- NbMoCN in P3m1, O substituting for C, 25% O: DFT-PBE density of states N(E) averaged over approximately EF ± 0.4 eV 0.418 states/eV per atom
- NbN in #225: DFT-PBEsol (remark: doubtful) density of states N(E) averaged over approximately EF ± 0.4 eV 0.525 states/eV per atom
- ScCd3 in P63/mmc, Lu substituting for Sc, 1 in 6: optB88-vdW density of states N(E) averaged over approximately EF ± 0.4 eV 0.605 states/eV per atom
- Nb2CN in #44, oxygen incorporated on the nitrogen sublattice, site fraction 1/8: DFT-PBE density of states N(E) averaged over approximately EF ± 0.4 eV 0.467 states/eV per atom